Computed values

1. B20 NiSi (#198), (110) face, 9.5 Å film: MACE-MPA-0 (machine-learned potential) surface energy per unit area 1.4 J m⁻²
2. Ni3Sn4 (C2/m), (001) surface, 5.0 Å film: DFT-PBE electronic DOS in a window of about ±0.2 eV centered on the Fermi energy 0.690 states/eV per atom
3. CuInO2 (P63/mmc): hybrid DFT (HSE06) computed largest energy gap near the Fermi level 1.924 eV, computed E$_{LUMO}$ − E$_{HOMO}$ 1.924 eV
4. orthorhombic Ag2SO4 (Fddd), (001) surface, 15.3 Å film: LAK (remark: doubtful: it includes the strain energy of another functional's geometry) surface energy per unit area 0.6 J m⁻²
5. MgCd$_3$Zn$_2$S$_6$ (#1), neutral S-on-Cd antisite (S$_{\mathrm{Cd}}$) (site 3 of 3), 24-atom cell: DFT-PBE mean outward NN displacement Δr around the defect 0.020 Å, largest atomic shift in the host crystal 0.225 Å
6. rhombohedral Bi, (10$\bar{1}$1) face, 18.9 Å film: optB86b-vdW vacuum work function 4.4 eV; vs measured: Bi (rhombohedral, R-3m): work function = 4.34 eV
7. Ti$_3$CN$_2$ (#164), (10$\bar{1}$0) face, 10.5 Å film: PET-MAD-S 1.6 (machine-learned potential) surface energy per unit area 3.4 J m⁻²
8. Ti$_2$CoAl$_3$ (#25), neutral Al vacancy (V$_{\mathrm{Al}}$) (site 5 of 6), 48-atom cell, from the pure elements: MACE-MPA-0 (machine-learned potential) ΔE$_f$ 2.5 eV
9. NbC (#216), (110) face, 8.5 Å film: PET-OMat-S (machine-learned potential) surface energy per unit area 1.8 J m⁻²; vs measured: NbC (Fm-3m): mean surface energy = 2.35 J/m²
10. Al2GaP2As (P3m1), (11-20) surface, 3.9 Å film: SCAN electron affinity (EA) 3.7 eV
11. ordered Mg$_{0.2}$Zn$_{0.8}$O (#160): DFT-PBEsol formation energy -1.7 eV per atom
12. TiAu$_4$ (#87): DFT-PBEsol unit-cell edge length a 6.465 Å, c-axis length 3.943 Å, crystal density 16.84 g/cm3, average nearest-neighbor distance 2.787 Å, separation of the closest pair of atoms 2.778 Å; vs measured: a = 6.485, c = 4.002 Å (tI10)
13. Ge$_2$SiN$_4$ (#11), (010) face, 7.6 Å film: DFT-PBE (remark: doubtful: it includes the strain energy of another functional's geometry) surface energy per unit area 2.2 J m⁻²
14. alpha-Li$_3$N, neutral H interstitial defect (H$_{\mathrm{i}}$), under +1% of biaxial strain in the (0001) plane, 32-atom cell: DFT (r2SCAN) computed largest energy gap near the Fermi level 1.121 eV, computed E$_{LUMO}$ − E$_{HOMO}$ 0.000 eV; vs measured: undoped Li3N (P6/mmm): band gap = 2.2 eV (300 K)
15. KNa3Se2 (C2/m): DFT-PBE average distance from Na to its 9 nearest neighbors 3.272 Å
16. WGeSi (#107): DFT-PBE (remark: doubtful: it includes the strain energy of another functional's geometry) formation energy -0.1 eV per atom